Simulation summary

Task: estimate the r2SCAN+rVV10 result for tetragonal YInBi2 [P4/mmm].
Answer: electron occupation of the 4d subshell per yttrium atom 2.1, DOS-weighted average of E − EF over occupied Y 4d states -2.63 eV, electron occupation of the 5s subshell per indium atom 1.4, DOS-weighted average of E − EF over occupied In 5s states -5.09 eV, electron occupation of the 5p subshell per indium atom 1.9 and electron occupation of the 6s subshell per bismuth atom 1.7

Task: estimate the r2SCAN result for tetragonal Ca2PdZn4Ge3 [P-4m2].
Answer: optical dielectric constant (real part, 633 nm) 8.9 and imaginary part of the dielectric function at 633 nm 19

Q: What does r2SCAN give for monoclinic LaWBO6 [P21]?
A: The nearest-neighbour bond length d(B–O) is 1.33 Å, the nearest-neighbour bond length d(W–O) is 1.77 Å and the nearest-neighbour bond length d(La–O) is 2.43 Å.

Q: What does r2SCAN give for tetragonal Ni12CuSb3 [P4/mmm]?
A: The net magnetic moment μ is 0.08 μB/atom.

Task: estimate the r2SCAN+rVV10 result for orthorhombic CsNa5Sb2 [Immm].
Answer: mean Bader basin volume V_Bader of Cs 49.9 Å^3, mean Bader basin volume V_Bader of Na 14.1 Å^3 and mean Bader basin volume V_Bader of Sb 89.0 Å^3

Q: What does r2SCAN+rVV10 give for CsBaVSe4 [P21/m]?
A: The atomic volume is 32.6 A^3/atom.

Task: estimate the r2SCAN result for orthorhombic La2Zn5In [Cmcm].
Answer: volume-normalised absorption cross-section of a small spherical particle in water over 400–700 nm 16 μm²/μm³ and volume-normalised absorption cross-section of a small spherical particle in water over 700–1350 nm 5.3 μm²/μm³

Task: estimate the r2SCAN result for Sr2Cu3AuAs4 [P-4m2].
Answer: average Bader charge of Sr 1.43 e, average Bader charge of Cu 0.09 e, average Bader charge of Au -0.50 e and average Bader charge of As -0.66 e

Q: What does r2SCAN give for Sc2Co [I4/mcm]?
A: The interband part of Im ε(ω) at a photon energy of 3 eV is 13 and the interband part of Im ε(ω) at a photon energy of 5 eV is 5.5.

Task: estimate the r2SCAN result for Ni5Ir2Ga [Fmmm].
Answer: bandwidth of hyperbolic dispersion 0.00 eV and mean ε2 over 800–2500 nm (interband only, no Drude term) 65

Task: estimate the r2SCAN result for CaBe2N2 [I4/mcm].
Answer: electron occupation of the 2p subshell per nitrogen atom 4.5 and occupied N 2p band center relative to the valence band maximum -2.17 eV

Task: estimate the r2SCAN result for BaRh2P4 [I4/mmm].
Answer: mean Bader basin volume V_Bader of Ba 24.4 Å^3, mean Bader basin volume V_Bader of Rh 19.0 Å^3 and mean Bader basin volume V_Bader of P 17.5 Å^3

Q: What does r2SCAN give for Pd [I4/mmm] (remark: elastically unstable)?
A: The elastic stiffness C11 is 165 GPa, the elastic stiffness C12 is 202 GPa, the elastic stiffness C13 is 174 GPa, the elastic stiffness C33 is 209 GPa, the elastic stiffness C44 is 81.3 GPa and the elastic stiffness C66 is 105 GPa.

Task: estimate the r2SCAN+U result for trigonal RbMn2PuBr8 [P-3].
Answer: electron occupation of the 4p subshell per rubidium atom 6.0, occupied Rb 4p band center relative to the valence band maximum -10.08 eV, electron occupation of the 3d subshell per manganese atom 5.2, occupied Mn 3d band center relative to the valence band maximum -3.32 eV, electron occupation of the 6d subshell per plutonium atom 1.8 and electron occupation of the 5f subshell per plutonium atom 5.3

Task: estimate the r2SCAN+rVV10 shifted to the HSE06 gap result for tetragonal RbAu4TlP2 [I-4].
Answer: ordinary refractive index at 589 nm 4.13 and refractive index nc at 589 nm 3.61

Q: What does r2SCAN give for orthorhombic NiRu2Pt [Pmma]?
A: The mean Bader basin volume V_Bader of Ni is 10.4 Å^3, the mean Bader basin volume V_Bader of Ru is 13.1 Å^3 and the mean Bader basin volume V_Bader of Pt is 16.6 Å^3.

Q: What does r2SCAN give for tetragonal Hf12InAl3 [P4/mmm]?
A: The electron occupation of the 3p subshell per aluminum atom is 2.4 and the DOS-weighted average of E − EF over occupied Al 3p states is -2.66 eV.

Q: What does r2SCAN+rVV10 give for trigonal CsRbPaBr6 [P-31c]?
A: The nearest-neighbour bond length d(Pa–Br) is 2.80 Å, the nearest-neighbour bond length d(Rb–Br) is 3.42 Å and the nearest-neighbour bond length d(Cs–Br) is 3.64 Å.

Q: What does r2SCAN+U give for monoclinic BaMo3(BO3)4 [C2]?
A: The elastic stiffness C11 is 192 GPa, the elastic stiffness C12 is 169 GPa, the elastic stiffness C13 is 113 GPa, the elastic stiffness C22 is 318 GPa, the elastic stiffness C23 is 95.5 GPa and the elastic stiffness C33 is 254 GPa.

Q: What does r2SCAN+rVV10 give for monoclinic Ag3IrBr2Cl6 [C2/m]?
A: The net magnetic moment μ is 0.04 μB/atom.

Q: What does r2SCAN+rVV10 give for PbSiSe3 [C2/m]?
A: The electron effective mass along the b axis is 0.32 m_e, the electron effective mass in a direction tilted 17 degrees from the a axis is 0.38 m_e and the electron effective mass at 17° from the normal to the ab plane is 0.64 m_e.

Q: What does r2SCAN+rVV10 give for monoclinic Rb2AcUTe4 [P2/m]?
A: The atomic volume is 41.1 A^3/atom.

Q: What does r2SCAN give for tetragonal LaPdIn6 [P4/mmm]?
A: The principal component of the electric field gradient at the lanthanum site is 5.86 ×10²¹ V/m², the EFG asymmetry (La) is 0.00, the absolute value of the nuclear quadrupole coupling constant of lanthanum is 29.2 MHz and the frequency of the uppermost La NQR line is 6.25 MHz.

Task: estimate the r2SCAN result for orthorhombic Ba4Pt3Zn [Pmm2].
Answer: DOS at EF with SOC 0.52 per eV per atom

Q: What does HSE06 give for monoclinic W18O49 [P2/m]?
A: The size of the largest magnetic moment inside any tungsten atomic sphere is 0.18 Bohr magnetons.

Task: estimate the r2SCAN result for monoclinic Ti2Au6In [C2/m].
Answer: bulk resistivity times mean free path along the axis where the product is largest 32.8 ×10⁻¹⁶ Ω m²

Q: What does r2SCAN+U+rVV10 give for monoclinic LiTl2VCl6 [C2/m]?
A: The atomic volume is 24.0 A^3/atom.

Q: What does r2SCAN+rVV10 shifted to the HSE06 gap give for monoclinic C2H8INS [P21/c]?
A: The RI (long-wavelength limit) is 1.78, the high-frequency dielectric constant ε∞ is 3.18, the n at 589 nm is 1.82, the double refraction at long wavelengths is 0.067, the Δn at 589 nm is 0.071 and the Abbe number is 31.

Task: estimate the GW (G0W0@r2SCAN) result for orthorhombic CaTi2O5 [Pmmn].
Answer: calculated energy band gap 5.54 eV

Q: What does r2SCAN shifted to the HSE06 gap give for YBi2NpO8 [Cmmm]?
A: The RI (long-wavelength limit) is 2.31, the high-frequency dielectric constant ε∞ is 5.35, the n at 589 nm is 2.52, the double refraction at long wavelengths is 0.005, the Δn at 589 nm is 0.151 and the direct absorption edge (α = 1 μm⁻¹) is 2.46 eV.

Task: estimate the r2SCAN result for tetragonal Mg4Ag [I4/mmm].
Answer: CIE 1976 lightness 95, a* coordinate in CIELAB color space 0.00, b* -1 and chroma C* 1

Q: What does r2SCAN give for tetragonal Mo4MnSi3 [I4/mcm]?
A: The modulus of rigidity (G) is 126 GPa, the elastic modulus (E) is 320 GPa, the Poisson coefficient is 0.27, the ρ_calc is 7.86 g cm⁻³, the bulk modulus is 229 GPa and the universal anisotropy index (5G_V/GR + KV/KR − 6) is 0.07.